cobalt (Co) in P63/mmc, randomly placed interstitial C atoms, c = 3.1/100 per lattice site, FM starting guess | PBEsol | mean absolute value of the on-site magnetic moments m_i 1.47 Bohr magnetons | largest local magnetic moment magnitude 1.67 Bohr magnetons
Al3V in I4/mmm, randomly placed V atoms on Al sites, D022 structure, 6.2 per 100 lattice sites, or 8% of the Al sites, begun with parallel moments | LDA on PBEsol geometries | mean absolute value of the on-site magnetic moments m_i 0.00 Bohr magnetons | largest local magnetic moment magnitude 0.01 Bohr magnetons